At the DFT (r2SCAN) level, Al8BC5 (space group #8) shows an Allen-Dynes logarithmic average frequency ω_ln calculated with the r2SCAN functional of 24.3 meV and a r2SCAN product λ⟨ω²⟩ of EPC constant and mean square phonon frequency of 635 meV². At the DFT (r2SCAN) level, TaV2C (space group #63) shows an Allen-Dynes logarithmic average frequency ω_ln calculated with the r2SCAN functional of 24.4 meV and a r2SCAN product λ⟨ω²⟩ of EPC constant and mean square phonon frequency of 402 meV².